rhombohedral CaTlSeCl (space group R3m, rhombohedral), cell parameters taken from CaTlSeBr
functional: r2SCAN+rVV10
calculated band gap: 2.8 eV

chalcopyrite MgSiP₂ (space group I4̄2d, tetragonal), under +0.75% shear between [100] and [001]
functional: r²SCAN
calculated band gap: 1.6 eV
experimental value: unstrained MgSiP2 (chalcopyrite, I-42d): band gap = 2.03 eV

monoclinic LiYI₄ (space group C2/m, monoclinic)
functional: DD-PBE0+SOC
calculated band gap: 3.6 eV

tetragonal Co₂HfSi₂ (space group I4/mmm, tetragonal), under biaxial strain of -2% in the (110) plane
functional: PBEsol+DMFT
calculated band gap: 0.0 eV

trigonal CaMgVI₆ (space group P312, trigonal), under biaxial strain of -1% in the (0001) plane
functional: r2SCANh
calculated band gap: 3.6 eV

trigonal ScGa₄AlP₆ (space group P3m1, trigonal)
functional: HISS
calculated band gap: 1.9 eV

tetragonal Mn₃CoSn₈ (space group P422, tetragonal)
functional: optB86b-vdW
calculated band gap: 0.0 eV

orthorhombic KTlCu₂Br₄ (space group I222, orthorhombic)
functional: HSE
calculated band gap: 3.8 eV

tetragonal PbTiO₃ (space group P4mm, tetragonal), uniaxial strain ∥ [100]: -1.2%
functional: MS-B86bl
calculated band gap: 2.2 eV

rhombohedral In₄GaP₄Sb (space group R3m, rhombohedral)
functional: r²SCAN
calculated band gap: 0.0 eV

tetragonal La₂AsTe (space group P4/mmm, tetragonal)
functional: HSE
calculated band gap: 0.0 eV

tetragonal Si₂CGe (space group P4̄m2, tetragonal), at p = 10 GPa
functional: GGA-PBEsol
calculated band gap: 0.0 eV